Relaxed structures from a DFT study of Ti on Al's site in Al8SbAs7 (F-43m)

They can include metastable forms and reference structures, such as a clean host or a free molecule. Learned potentials proposed many of the starting structures, and made any amorphous part.

A periodic cell (Al31As28Sb4Ti, charge +1), relaxed in r2SCAN with forces of up to 0.15 eV/Å left:
64
Lattice="0 11.485 0 -11.485 0 0 0 0 11.485" pbc="T T T"
Sb -11.423 0.063 0.035
Al -4.321 1.424 1.424
Al -1.478 4.342 1.402
Al -10.063 7.164 1.425
Al -7.144 10.008 1.401
Al -7.229 4.257 1.489
Al -4.244 7.242 1.484
Al -1.483 10.004 1.514
Ti -9.91 1.576 1.61
As -2.885 0.006 2.869
As -5.743 2.865 2.858
As -0.088 2.891 2.894
As -8.62 5.743 2.858
As -2.89 5.741 2.872
As -11.48 8.602 2.869
As -5.744 8.596 2.872
As -8.595 11.399 2.894
Al -1.508 7.236 4.245
Al -4.25 9.978 4.245
Al -7.225 1.498 4.255
Al -9.988 4.261 4.255
Al -4.328 4.307 4.308
Al -7.179 7.158 4.308
Al -1.483 1.407 4.352
Al -10.078 10.002 4.352
As -8.626 2.86 5.736
As -2.896 2.873 5.745
As -5.749 5.738 5.74
Sb -0.014 5.748 5.742
As -8.613 8.59 5.746
As -2.874 8.612 5.749
Sb -5.738 11.472 5.742
As -0.009 11.476 5.746
Al -10.062 1.425 7.166
Al -4.253 1.489 7.245
Al -7.182 4.303 7.16
Al -1.509 4.252 7.228
Al -9.997 7.233 7.245
Al -4.316 7.17 7.169
Al -7.234 9.977 7.229
Al -1.438 10.048 7.179
As -8.611 0.004 8.593
As -11.483 2.876 8.594
As -5.752 2.873 8.601
As -8.613 5.734 8.601
As -2.872 5.755 8.61
As -5.732 8.613 8.61
As -0.006 8.629 8.628
As -2.857 11.48 8.627
Al -7.149 1.406 10.017
Al -1.492 1.527 9.988
Al -10.079 4.337 10.017
Al -4.257 4.252 9.973
Al -7.234 7.23 9.973
Al -9.959 9.994 9.988
Al -4.305 10.048 10.05
Al -1.438 7.181 10.05
As -8.616 2.87 11.42
As -2.89 2.872 11.483
Sb -5.74 5.746 11.471
As -0.011 5.744 11.475
As -8.616 8.596 11.483
As -2.852 8.635 11.48
As -5.742 11.476 11.476

A periodic cell (Al31As28Sb4Ti, charge -1, atomic moments summing to 1.5 μB), relaxed in r2SCAN with forces of up to 0.16 eV/Å left:
64
Lattice="0 11.485 0 -11.485 0 0 0 0 11.485" pbc="T T T"
Sb -11.456 0.03 0.02
Al -4.33 1.418 1.423
Al -1.467 4.314 1.445
Al -10.068 7.156 1.423
Al -7.172 10.019 1.445
Al -7.221 4.265 1.452
Al -4.237 7.249 1.49
Al -1.475 10.012 1.471
Ti -9.907 1.579 1.567
As -2.882 0 2.867
As -5.762 2.86 2.861
As -0.092 2.929 2.931
As -8.626 5.725 2.861
As -2.896 5.747 2.874
As -5.739 8.59 2.874
As -0.002 8.604 2.867
As -8.557 11.393 2.931
Al -1.499 7.228 4.247
Al -4.258 9.987 4.247
Al -1.461 1.443 4.32
Al -7.234 1.452 4.264
Al -10.035 4.253 4.265
Al -4.333 4.297 4.302
Al -7.189 7.153 4.302
Al -10.043 10.025 4.319
As -8.628 2.858 5.733
As -2.891 2.877 5.743
As -5.753 5.733 5.738
As -8.609 8.595 5.743
As -2.876 8.611 5.746
As -0.011 11.475 5.729
Sb -0.007 5.768 5.765
Sb -5.719 11.479 5.764
Al -10.067 1.419 7.168
Al -4.235 1.49 7.243
Al -1.498 4.249 7.226
Al -7.19 4.296 7.161
Al -4.32 7.167 7.169
Al -9.996 7.252 7.243
Al -7.237 9.988 7.227
Al -1.434 10.052 7.175
As -5.734 2.873 8.588
As -0.006 2.872 8.604
As -2.876 5.747 8.61
As -8.613 5.751 8.588
As -5.739 8.61 8.61
As -0.009 8.62 8.619
As -8.615 11.48 8.604
As -2.866 11.477 8.62
Al -7.164 1.441 10.02
Al -1.482 1.476 10.01
Al -4.259 4.246 9.988
Al -10.045 4.322 10.02
Al -7.241 7.227 9.988
Al -10.011 10.005 10.01
Al -1.436 7.173 10.054
Al -4.313 10.05 10.054
As -8.547 2.939 11.374
As -2.886 2.867 11.482
As -0.014 5.725 11.472
Sb -5.718 5.769 11.478
As -8.619 8.6 11.483
As -2.861 8.625 11.475
As -5.761 11.472 11.472

A periodic cell (Al31As28Sb4Ti, charge -3, atomic moments summing to 1.3 μB), relaxed in r2SCAN with forces of up to 0.13 eV/Å left:
64
Lattice="0 11.485 0 -11.485 0 0 0 0 11.485" pbc="T T T"
As -2.883 8.603 0.005
Sb -11.349 0.137 0.116
Sb -5.946 5.539 0.19
Al -4.283 1.435 1.43
Al -1.481 4.32 1.446
Al -10.052 7.205 1.429
Al -4.32 7.166 1.432
Al -7.168 10.008 1.447
Al -1.45 10.037 1.44
Ti -9.676 1.815 1.667
Al -7.65 3.84 1.807
As -5.639 2.856 2.893
As -0.149 2.914 2.906
As -2.89 5.783 2.862
As -8.63 5.852 2.892
As -5.703 8.597 2.861
As -0.013 8.626 2.855
As -8.573 11.343 2.906
As -2.861 11.474 2.855
Al -7.366 1.588 4.087
Al -9.89 4.112 4.075
Al -1.469 1.454 4.313
Al -4.278 4.307 4.308
Al -7.178 7.211 4.308
Al -1.474 7.227 4.253
Al -10.031 10.019 4.312
Al -4.257 10.01 4.252
As -11.483 0.003 5.727
Sb -5.792 0.064 5.684
Sb -11.416 5.689 5.678
As -5.742 5.744 5.738
As -2.869 8.615 5.746
As -8.597 2.887 5.774
As -2.883 2.879 5.761
As -8.608 8.604 5.761
Al -10.043 1.444 7.165
Al -4.244 1.473 7.221
Al -7.182 4.304 7.198
Al -1.498 4.278 7.212
Al -10.014 7.241 7.219
Al -4.311 7.174 7.188
Al -7.21 9.986 7.215
Al -1.43 10.056 7.179
As -5.701 2.874 8.584
As -0.029 2.875 8.573
As -2.894 5.74 8.639
As -8.613 5.786 8.584
As -5.746 8.591 8.64
As -0.004 8.631 8.628
As -8.612 11.458 8.573
As -2.854 11.482 8.629
Al -7.153 1.417 9.959
Al -1.443 1.469 10.028
Al -10.07 4.333 9.959
Al -10.017 10.043 10.027
Al -4.326 4.282 10.055
Al -7.204 7.159 10.057
Al -1.444 7.179 10.059
Al -4.307 10.042 10.059
As -8.569 2.917 11.161
As -5.749 0.004 11.477
As -2.873 2.877 11.457
As -11.483 5.737 11.478
As -8.609 8.615 11.457

A periodic cell (Al31As28Sb4Ti, charge -3, atomic moments summing to 1.9 μB), relaxed in r2SCAN with forces of up to 0.14 eV/Å left:
64
Lattice="0 11.485 0 -11.485 0 0 0 0 11.485" pbc="T T T"
Sb -11.322 0.164 0.128
Sb -5.812 5.672 0.098
Al -4.311 1.417 1.427
Al -10.07 7.175 1.426
Al -1.424 10.062 1.441
Al -7.416 4.071 1.542
Al -1.467 4.3 1.46
Al -4.252 7.235 1.471
Al -7.186 10.02 1.46
Ti -9.673 1.815 1.67
As -5.73 2.841 2.867
As -0.119 2.892 2.925
As -8.646 5.757 2.868
As -2.892 5.758 2.87
As -5.728 8.595 2.87
As -0.012 8.619 2.859
As -8.594 11.37 2.926
As -2.867 11.474 2.859
Al -7.297 1.48 4.196
Al -10.005 4.186 4.194
Al -1.495 7.232 4.244
Al -4.253 9.991 4.244
Al -1.47 1.439 4.319
Al -4.326 4.293 4.295
Al -7.193 7.16 4.295
Al -10.047 10.017 4.319
Sb -5.741 0.02 5.735
As -8.621 2.864 5.748
As -2.898 2.881 5.746
Sb -11.463 5.745 5.733
As -5.759 5.727 5.734
As -8.605 8.589 5.745
As -0.016 11.47 5.727
As -2.877 8.609 5.752
Al -10.067 1.42 7.166
Al -4.227 1.487 7.246
Al -7.198 4.289 7.186
Al -1.516 4.265 7.219
Al -4.328 7.159 7.176
Al -9.999 7.259 7.246
Al -7.222 9.969 7.22
Al -1.438 10.049 7.189
As -5.718 2.869 8.583
As -0.032 2.869 8.575
As -2.893 5.745 8.626
As -8.617 5.769 8.584
As -5.741 8.592 8.627
As -0.008 8.631 8.636
As -8.617 11.454 8.574
As -2.855 11.479 8.636
Al -7.157 1.403 9.967
Al -1.437 1.452 10.037
Al -10.083 4.329 9.967
Al -4.289 4.252 10.017
Al -7.234 7.196 10.018
Al -10.034 10.049 10.036
Al -1.441 7.169 10.056
Al -4.317 10.046 10.057
As -8.532 2.954 11.182
As -2.876 2.864 11.47
As -0.013 5.722 11.473
As -8.622 8.611 11.47
As -2.852 8.634 11.474
As -5.764 11.473 11.473

A periodic cell (Al31As28Sb4Ti, charge -2, atomic moments summing to 0.8 μB), relaxed in r2SCAN with forces of up to 0.20 eV/Å left:
64
Lattice="0 11.485 0 -11.485 0 0 0 0 11.485" pbc="T T T"
Sb -11.37 0.115 0.123
Sb -5.958 5.528 0.183
Al -4.278 1.434 1.426
Al -1.467 4.335 1.423
Al -10.053 7.21 1.425
Al -4.332 7.155 1.443
Al -7.152 10.021 1.423
Al -1.477 10.009 1.449
Ti -9.688 1.801 1.658
Al -7.652 3.839 1.839
As -5.633 2.847 2.898
As -0.125 2.931 2.907
As -2.881 5.77 2.863
As -8.638 5.858 2.897
As -5.717 8.607 2.862
As -0.017 8.616 2.856
As -8.554 11.367 2.909
As -2.871 11.469 2.856
Al -7.291 1.554 4.14
Al -9.924 4.187 4.129
Al -1.476 1.442 4.302
Al -4.275 4.308 4.308
Al -7.178 7.213 4.309
Al -1.482 7.229 4.255
Al -10.045 10.013 4.301
Al -4.255 10.002 4.254
As -11.48 0.007 5.71
Sb -5.767 0.028 5.725
As -8.603 2.881 5.748
Sb -11.453 5.713 5.719
As -5.735 5.751 5.724
As -2.864 8.621 5.75
As -2.874 2.874 5.751
As -8.612 8.614 5.751
Al -10.045 1.442 7.157
Al -4.232 1.479 7.229
Al -7.176 4.311 7.161
Al -1.513 4.269 7.229
Al -4.31 7.176 7.177
Al -10.009 7.252 7.226
Al -7.218 9.972 7.231
Al -1.421 10.065 7.169
As -5.71 2.886 8.572
As -0.021 2.874 8.574
As -2.904 5.745 8.637
As -8.601 5.777 8.572
As -5.741 8.582 8.638
As -0.006 8.642 8.629
As -8.612 11.466 8.575
As -2.843 11.48 8.63
Al -7.134 1.41 9.944
Al -10.076 4.353 9.944
Al -1.44 1.476 10.029
Al -1.447 7.182 10.046
Al -10.01 10.046 10.028
Al -4.304 10.04 10.046
Al -4.327 4.284 10.051
Al -7.203 7.159 10.052
As -8.618 2.869 11.183
As -5.736 0.01 11.466
As -2.868 2.883 11.461
As -11.477 5.75 11.466
As -8.603 8.619 11.461
As -2.901 8.585 11.48

A periodic cell (Al31As28Sb4Ti, charge -2, atomic moments summing to 1.7 μB), relaxed in r2SCAN with forces of up to 0.23 eV/Å left:
64
Lattice="0 11.485 0 -11.485 0 0 0 0 11.485" pbc="T T T"
Sb -11.368 0.118 0.075
Sb -5.808 5.678 0.09
Al -4.314 1.424 1.429
Al -10.062 7.172 1.429
Al -7.397 4.089 1.537
Al -1.472 4.309 1.453
Al -4.254 7.232 1.475
Al -7.178 10.014 1.453
Al -1.444 10.043 1.462
Ti -9.733 1.752 1.646
As -5.732 2.846 2.87
As -0.11 2.92 2.937
As -8.64 5.754 2.871
As -2.893 5.758 2.872
As -5.728 8.593 2.873
As -0.007 8.609 2.862
As -8.566 11.376 2.937
As -2.877 11.479 2.863
Al -7.276 1.486 4.221
Al -10 4.21 4.222
Al -1.5 7.234 4.247
Al -4.252 9.986 4.247
Al -1.468 1.443 4.318
Al -4.323 4.295 4.293
Al -7.191 7.163 4.293
Al -10.043 10.018 4.318
Sb -5.736 0.012 5.743
As -2.896 2.877 5.736
Sb -11.477 5.749 5.743
As -5.755 5.73 5.736
As -8.608 8.591 5.736
As -0.014 11.472 5.732
As -8.619 2.866 5.751
As -2.876 8.61 5.752
Al -10.061 1.425 7.166
Al -4.223 1.488 7.24
Al -7.194 4.293 7.18
Al -1.519 4.257 7.218
Al -4.322 7.164 7.174
Al -9.999 7.263 7.239
Al -7.229 9.967 7.217
Al -1.438 10.047 7.187
As -5.714 2.872 8.579
As -0.027 2.873 8.577
As -2.891 5.745 8.623
As -8.615 5.773 8.579
As -5.742 8.595 8.623
As -0.008 8.629 8.634
As -8.613 11.46 8.576
As -2.857 11.477 8.634
Al -7.152 1.413 9.967
Al -1.463 1.478 10.023
Al -10.073 4.335 9.967
Al -4.286 4.256 10.014
Al -7.23 7.2 10.015
Al -10.008 10.023 10.022
Al -1.445 7.174 10.056
Al -4.312 10.042 10.056
As -8.547 2.94 11.211
As -2.884 2.87 11.476
As -0.011 5.726 11.473
As -8.617 8.602 11.475
As -2.856 8.63 11.482
As -5.761 11.475 11.473

A periodic cell (Al31As28Sb4Ti, atomic moments summing to 0.8 μB), relaxed in r2SCAN with forces of up to 0.19 eV/Å left:
64
Lattice="0 11.485 0 -11.485 0 0 0 0 11.485" pbc="T T T"
Al -4.331 1.42 1.422
Al -1.466 4.316 1.421
Al -10.068 7.158 1.422
Al -7.17 10.021 1.42
Al -7.246 4.242 1.467
Al -4.245 7.242 1.485
Al -1.473 10.016 1.482
Ti -9.905 1.579 1.576
As -5.763 2.856 2.858
As -0.092 2.901 2.921
As -8.632 5.725 2.858
As -2.894 5.734 2.866
As -5.752 8.593 2.867
As -0.005 8.601 2.861
As -8.587 11.392 2.922
As -2.887 11.484 2.861
Al -1.509 7.229 4.238
Al -4.258 9.979 4.238
Al -1.481 1.421 4.332
Al -7.234 1.467 4.264
Al -10.021 4.254 4.265
Al -4.336 4.297 4.298
Al -7.19 7.151 4.298
Al -10.067 10.004 4.333
As -8.629 2.858 5.737
As -2.901 2.871 5.74
As -5.755 5.732 5.732
As -8.616 8.585 5.741
As -2.881 8.607 5.739
As -0.018 11.469 5.734
Sb -0.017 5.756 5.751
Sb -5.73 11.471 5.751
Al -10.071 1.417 7.162
Al -4.248 1.486 7.24
Al -1.515 4.249 7.223
Al -7.187 4.3 7.159
Al -10.002 7.238 7.241
Al -4.322 7.165 7.164
Al -7.239 9.973 7.223
Al -1.444 10.043 7.172
As -5.746 2.869 8.59
As -0.013 2.87 8.587
As -8.618 5.741 8.591
As -2.885 5.746 8.609
As -5.741 8.603 8.608
As -0.013 8.617 8.617
As -8.617 11.475 8.587
As -2.87 11.474 8.617
Al -7.159 1.412 10.004
Al -1.497 1.497 9.99
Al -4.263 4.243 9.981
Al -10.076 4.329 10.003
Al -7.244 7.225 9.982
Al -1.444 7.174 10.046
Al -9.992 9.992 9.99
Al -4.314 10.043 10.046
As -8.595 2.894 11.365
Sb -11.439 0.049 11.481
As -2.891 2.865 11.482
Sb -5.739 5.747 11.477
As -0.017 5.733 11.471
As -8.623 8.597 11.481
As -2.858 8.629 11.476
As -5.755 11.471 11.47

A periodic cell (Al31As28Sb4Ti, charge +1), relaxed in r2SCAN:
64
Lattice="0 11.485 0 -11.485 0 0 0 0 11.485" pbc="T T T"
Sb -11.479 0.004 -0.001
As -2.863 2.868 0.005
As -8.616 8.621 0.006
Al -4.304 1.428 1.432
Al -1.423 4.308 1.425
Al -10.057 7.179 1.431
Al -7.174 10.063 1.424
Al -9.985 1.497 1.488
Al -7.235 4.249 1.483
Al -4.246 7.239 1.483
Al -1.485 9.998 1.489
As -2.861 0.001 2.87
As -11.483 2.873 2.864
As -5.738 2.872 2.861
As -8.612 5.747 2.861
As -2.867 5.74 2.853
As -11.482 8.621 2.87
As -5.745 8.617 2.853
As -8.612 11.483 2.865
Al -7.236 1.494 4.239
Al -9.988 4.249 4.239
Al -1.479 7.216 4.228
Al -4.268 10.006 4.227
Al -1.423 1.431 4.3
Al -4.281 4.29 4.28
Al -7.192 7.202 4.281
Al -10.055 10.061 4.302
Sb -5.742 0.009 5.736
As -8.617 2.867 5.737
As -2.867 2.864 5.729
Sb -11.473 5.745 5.736
As -5.754 5.728 5.71
As -8.62 8.616 5.727
As -0.003 11.483 5.734
As -2.882 8.603 5.76
Al -10.056 1.428 7.166
Al -4.247 1.494 7.229
Al -1.467 4.226 7.204
Al -7.196 4.287 7.184
Al -9.989 7.237 7.229
Ti -4.329 7.154 7.19
Al -7.258 10.014 7.205
Al -1.413 10.07 7.196
As -8.612 0.013 8.613
As -2.864 0.01 8.61
As -11.471 2.871 8.613
As -5.743 2.868 8.605
As -8.616 5.74 8.605
As -2.841 5.737 8.622
As -11.473 8.621 8.61
As -5.747 8.642 8.623
Al -1.483 1.496 9.994
Al -4.261 4.228 10.008
Al -7.258 7.223 10.008
Al -9.986 10.001 9.994
Al -7.173 1.437 10.052
Al -10.048 4.311 10.052
Al -1.402 7.204 10.069
Al -4.279 10.081 10.071
As -5.741 0.007 11.481
As -8.61 2.874 11.473
As -11.479 5.742 11.482
Sb -5.74 5.746 11.483
As -2.863 8.619 11.479

A periodic cell (Al31As28Sb4Ti, charge -1, atomic moments summing to 1.5 μB), relaxed in r2SCAN:
64
Lattice="0 11.485 0 -11.485 0 0 0 0 11.485" pbc="T T T"
As -5.744 0.018 0.012
Sb 0.001 -0.001 0
As -2.862 2.863 0.008
As -11.466 5.739 0.012
As -8.621 8.622 0.008
Al -4.308 1.439 1.424
Al -1.433 4.313 1.431
Al -10.045 7.176 1.424
Al -7.17 10.051 1.431
Al -9.991 1.493 1.487
Al -7.232 4.252 1.486
Al -4.249 7.234 1.49
Al -1.492 9.991 1.487
As -2.865 0.026 2.847
As -11.458 8.619 2.847
As -5.739 2.859 2.853
As -0.002 2.872 2.867
As -8.624 5.744 2.853
As -2.865 5.741 2.871
As -5.743 8.619 2.871
As -8.612 11.482 2.867
Al -7.231 1.49 4.248
Al -9.994 4.253 4.248
Al -1.473 7.26 4.229
Al -4.223 10.011 4.229
Al -1.433 1.434 4.308
Al -4.33 4.3 4.3
Al -7.183 7.154 4.3
Al -10.05 10.051 4.309
As -11.465 0.02 5.731
As -8.62 2.864 5.736
As -2.869 2.871 5.734
As -5.787 5.696 5.688
Sb -0.006 5.742 5.733
As -8.613 8.614 5.734
As -2.809 8.675 5.678
Sb -5.742 11.478 5.733
Al -7.178 4.306 7.146
Al -1.416 10.068 7.144
Al -10.047 1.436 7.166
Al -4.251 1.486 7.23
Al -1.48 4.234 7.249
Al -9.998 7.233 7.23
Ti -4.305 7.179 7.173
Al -7.249 10.004 7.249
As -8.626 0.023 8.613
As -11.461 2.857 8.613
As -5.743 2.875 8.609
As -8.61 5.741 8.608
As -0.006 8.619 8.61
As -2.865 11.478 8.61
As -2.815 5.695 8.66
As -5.789 8.669 8.661
Al -7.169 1.435 10.048
Al -1.489 1.489 9.988
Al -4.23 4.242 9.999
Al -10.049 4.315 10.047
Al -7.242 7.254 9.999
Al -9.995 9.995 9.988
Al -1.42 7.15 10.063
Al -4.333 10.064 10.063
As -8.611 2.873 11.475
Sb -5.743 5.742 11.48
As -2.868 8.616 11.474

A periodic cell (Al31As28Sb4Ti, charge -3), relaxed in r2SCAN:
64
Lattice="0 11.485 0 -11.485 0 0 0 0 11.485" pbc="T T T"
As -5.735 0.007 0.016
As -2.849 2.867 0.006
As -11.464 5.737 0.015
As -8.606 8.621 0.007
Al -4.3 1.447 1.422
Al -1.442 4.294 1.442
Al -10.024 7.17 1.423
Al -7.177 10.028 1.442
Al -9.978 1.492 1.495
Al -7.233 4.237 1.476
Al -4.243 7.229 1.494
Al -1.502 9.969 1.487
As -2.861 0.022 2.843
As -5.725 2.867 2.846
As -8.602 5.746 2.847
As -11.448 8.61 2.842
As 0.001 2.863 2.864
As -2.879 5.718 2.872
As -5.754 8.592 2.872
As -8.608 11.469 2.865
Al -7.232 1.495 4.225
Al -9.977 4.241 4.226
Al -1.472 7.228 4.199
Al -4.244 9.999 4.2
Al -1.44 1.428 4.309
Al -4.347 4.293 4.341
Al -7.177 7.124 4.343
Al -10.043 10.029 4.31
As -2.773 8.699 5.634
As -11.471 -0.001 5.745
As -8.611 2.862 5.71
As -2.872 2.854 5.723
Sb -0.002 5.724 5.742
As -8.614 8.601 5.725
Sb -5.75 11.472 5.74
As -5.726 5.743 5.787
Al -7.18 4.291 7.143
Ti -4.216 7.258 7.145
Al -10.031 1.44 7.165
Al -4.24 1.486 7.243
Al -9.984 7.232 7.243
Al -1.429 10.041 7.192
Al -1.521 4.202 7.254
Al -7.266 9.951 7.256
As -8.612 0.019 8.607
As -11.452 2.86 8.607
As -5.746 2.863 8.602
As -8.609 5.726 8.604
As -2.848 5.726 8.614
As -5.745 8.624 8.618
As -0.002 8.599 8.619
As -2.87 11.469 8.619
Al -1.503 1.5 9.972
Al -4.207 4.215 9.961
Al -7.257 7.265 9.963
Al -9.974 9.969 9.974
Al -7.175 1.43 10.053
Al -10.041 4.295 10.054
Al -1.45 7.141 10.059
Al -4.331 10.024 10.06
As -8.605 2.865 11.472
Sb -5.734 5.738 11.451
As -2.866 8.607 11.473
Sb -11.478 11.48 11.476

A periodic cell (Al31As28Sb4Ti, charge -3, atomic moments summing to 1.5 μB), relaxed in r2SCAN:
64
Lattice="0 11.485 0 -11.485 0 0 0 0 11.485" pbc="T T T"
As -5.746 0.016 0.016
Sb 0 0 0
As -2.86 2.868 0.007
As -11.469 5.738 0.016
As -8.616 8.624 0.007
Al -4.291 1.452 1.435
Al -10.032 7.193 1.435
Al -9.974 1.51 1.509
Al -7.249 4.235 1.505
Al -1.453 4.293 1.451
Al -4.235 7.249 1.508
Al -7.191 10.03 1.451
Al -1.513 9.971 1.512
As -2.863 0.041 2.846
As -11.443 8.62 2.846
As -5.73 2.861 2.852
As -0.006 2.874 2.865
As -2.863 5.74 2.869
As -8.623 5.755 2.852
As -5.744 8.621 2.87
As -8.61 11.478 2.865
Al -7.251 1.508 4.227
Al -9.976 4.233 4.227
Al -1.492 7.282 4.206
Al -4.202 9.992 4.205
Al -1.445 1.445 4.301
Al -4.32 4.289 4.293
Al -7.194 7.163 4.293
Al -10.039 10.039 4.301
As -11.465 0.02 5.738
As -8.621 2.863 5.732
As -2.868 2.874 5.729
As -5.801 5.682 5.689
Sb -0.002 5.747 5.729
As -8.61 8.616 5.728
As -2.808 8.676 5.675
Sb -5.737 11.481 5.729
Al -10.037 1.447 7.179
Al -4.232 1.503 7.249
Al -7.199 4.285 7.172
Ti -4.301 7.183 7.177
Al -9.981 7.252 7.249
Al -1.442 10.042 7.154
Al -1.491 4.22 7.271
Al -7.264 9.993 7.271
As -8.626 0.031 8.618
As -11.452 2.858 8.618
As -5.747 2.874 8.607
As -8.61 5.736 8.607
As -0.012 8.622 8.604
As -2.862 11.472 8.604
As -2.807 5.707 8.661
As -5.777 8.677 8.661
Al -7.184 1.446 10.04
Al -1.512 1.504 9.969
Al -4.208 4.222 9.973
Al -10.038 4.3 10.041
Al -7.262 7.275 9.973
Al -9.98 9.972 9.969
Al -1.433 7.167 10.053
Al -4.318 10.051 10.053
As -8.61 2.873 11.47
Sb -5.744 5.74 11.474
As -2.869 8.615 11.472

A periodic cell (Al31As28Sb4Ti, atomic moments summing to 0.9 μB), relaxed in r2SCAN:
64
Lattice="0 11.485 0 -11.485 0 0 0 0 11.485" pbc="T T T"
As -2.859 2.872 0
As -11.461 5.743 -0.001
As -8.621 8.63 0.009
Al -4.3 1.435 1.422
Al -1.42 4.317 1.42
Al -10.048 7.182 1.421
Al -7.166 10.062 1.421
Al -9.982 1.501 1.478
Al -7.229 4.256 1.476
Al -4.24 7.243 1.478
Al -1.485 9.998 1.479
As -8.618 5.749 2.843
As -11.459 8.63 2.845
As -8.605 0.005 2.857
As -2.858 0.013 2.855
As -11.48 2.876 2.857
As -5.731 2.875 2.85
As -2.861 5.744 2.853
As -5.736 8.624 2.854
Al -7.227 1.5 4.236
Al -9.986 4.256 4.234
Al -1.458 7.239 4.21
Al -4.237 10.005 4.229
Al -1.423 1.437 4.297
Al -4.301 4.308 4.286
Al -7.19 7.184 4.27
Al -10.045 10.062 4.296
As -11.474 0.009 5.726
Sb -5.735 0.007 5.728
As -8.61 2.876 5.731
As -2.863 2.876 5.723
Sb -11.476 5.744 5.731
As -5.77 5.738 5.675
As -8.609 8.622 5.723
As -2.826 8.622 5.692
Al -10.046 1.436 7.158
Al -4.242 1.498 7.222
Al -1.474 4.24 7.222
Al -7.171 4.311 7.152
Al -9.987 7.241 7.221
Ti -4.316 7.179 7.188
Al -7.241 10.009 7.219
Al -1.419 10.063 7.153
As -8.611 0.017 8.603
As -2.857 0.006 8.599
As -11.462 2.871 8.604
As -5.736 2.88 8.598
As -8.606 5.743 8.596
As -2.81 5.734 8.641
As -11.477 8.627 8.599
As -5.789 8.643 8.66
Al -7.164 1.441 10.038
Al -1.482 1.499 9.982
Al -4.232 4.244 9.988
Al -10.04 4.318 10.04
Al -7.262 7.236 10.015
Al -9.987 10.002 9.983
Al -4.301 10.073 10.05
Al -1.394 7.183 10.063
Sb -11.478 0.007 11.478
As -5.736 0.014 11.476
As -8.602 2.878 11.463
Sb -5.731 5.745 11.474
As -2.861 8.623 11.464

A periodic cell (Al63As56Sb8Ti, charge +1), relaxed in r2SCAN:
128
Lattice="-11.485 0 11.485 0 11.485 11.485 -11.485 11.485 0" pbc="T T T"
As -2.865 2.867 0.007
As -8.618 8.619 0.009
Sb -11.483 11.486 0.002
As -2.862 0.009 2.867
As -5.737 2.872 2.873
As -0.003 2.872 2.87
As -8.612 5.748 2.872
As -2.871 5.738 2.875
As -11.477 8.62 2.87
As -5.746 8.614 2.876
As -8.612 11.481 2.872
Al -4.312 4.313 4.313
Al -7.171 7.172 4.313
Al -10.045 10.051 4.314
Al -12.917 12.925 4.314
As -8.611 2.873 5.747
As -2.871 2.875 5.738
Sb -11.478 5.747 5.746
As -5.741 5.743 5.743
Sb -0.007 5.742 5.74
As -14.35 8.621 5.747
As -8.609 8.614 5.738
As -2.871 8.614 5.749
Sb -17.221 11.491 5.75
As -11.48 11.488 5.737
Sb -5.742 11.478 5.741
As -8.616 14.352 5.746
Al -7.171 4.313 7.172
Al -9.978 7.239 7.239
Al -4.31 7.175 7.174
Al -7.234 9.989 7.24
Al -12.892 10.078 7.198
Al -10.054 12.916 7.183
Al -15.73 12.992 7.241
Al -12.981 15.735 7.24
As -8.62 0.01 8.622
As -11.478 2.868 8.62
As -5.748 2.875 8.615
As -14.344 5.743 8.625
As -8.609 5.737 8.614
As -2.871 5.75 8.613
As -17.223 8.621 8.619
As -11.479 8.617 8.615
As -5.735 8.614 8.613
As -0.009 8.614 8.614
As -14.354 11.488 8.617
As -8.611 11.491 8.614
As -2.87 11.474 8.614
As -5.748 14.345 8.611
As -11.478 14.359 8.614
As -8.622 17.223 8.614
Al -7.234 7.24 9.989
Al -9.982 9.998 9.997
Al -12.972 12.987 9.996
Al -15.728 15.734 9.988
Al -10.047 4.313 10.051
Al -12.891 7.203 10.08
Al -15.773 10.079 10.078
Al -4.314 10.052 10.053
Al -18.657 12.924 10.053
Al -7.178 12.912 10.06
Al -10.057 15.792 10.06
Al -12.917 18.656 10.053
As -8.614 2.871 11.483
Sb -17.223 5.749 11.491
As -11.481 5.736 11.489
Sb -5.743 5.74 11.477
As -14.355 8.618 11.49
As -8.61 8.615 11.49
As -2.871 8.613 11.475
As -17.233 11.49 11.491
Sb -11.483 11.488 11.487
As -5.742 11.486 11.486
As -14.354 14.359 11.491
As -8.612 14.358 11.482
As -11.484 17.228 11.486
Al -12.919 4.313 12.923
Al -10.053 7.184 12.915
Al -18.657 10.05 12.923
Al -7.177 10.059 12.913
Al -15.786 12.918 12.917
Al -4.318 12.917 12.918
Al -12.909 15.792 12.912
Al -10.054 18.652 12.919
Al -15.73 7.24 12.991
Al -12.972 9.998 12.986
Al -21.475 12.978 12.98
Al -9.988 12.981 12.981
Al -18.718 15.735 12.974
Al -7.238 15.732 12.983
Al -15.733 18.719 12.965
Al -12.98 21.472 12.973
As -5.745 8.611 14.346
As -14.356 17.223 14.348
As -8.618 5.742 14.352
As -11.478 8.615 14.358
As -14.355 11.492 14.357
As -8.612 11.481 14.358
As -17.226 14.353 14.354
As -11.488 14.357 14.357
Al -12.98 7.241 15.734
Al -15.728 9.989 15.733
Al -18.718 12.974 15.738
Al -7.236 12.98 15.733
Al -21.48 15.734 15.737
Al -9.987 15.731 15.73
Al -12.962 18.704 15.711
Al -15.751 21.495 15.709
Al -10.057 10.059 15.792
Al -12.909 12.911 15.791
Al -15.773 15.774 15.774
Al -18.684 18.684 15.772
As -8.624 8.613 17.225
As -11.484 11.486 17.228
As -14.358 14.345 17.221
As -17.239 17.218 17.215
Al -12.916 10.052 18.656
Al -10.052 12.919 18.651
Al -15.732 12.965 18.721
Al -12.961 15.709 18.701
Al -18.68 15.775 18.682
Al -21.49 18.721 18.721
Ti -15.796 18.653 18.66
Al -18.747 21.495 18.706
Al -12.98 12.972 21.474
Al -15.754 15.709 21.494
Al -18.744 18.706 21.493
Al -21.482 21.472 21.475
